DFT results

hydroxyl-terminated α-Al2O3(0001) at a bridging OH coverage of 15.3 nm⁻², Al atom (in C2H6Al; bonded to 2 C, and to 2 O of the surface) of the adsorbed product of the step O-SiMe3* + Al2Me6 → O-Al2Me5* + SiMe4 (earlier: SiMe3(NMe2) binds at O-H and loses NMe2 as HNMe2), coverage 0.73 per nm²
functional: PBEsol ΔSCF on r2SCAN+rVV10 geometries
remark: not checked against measurements; the product may have lower forms
core-level Al 2p3/2 binding-energy shift (relative to Al bonded to 4 C in gaseous Al2Me6): -1.59 eV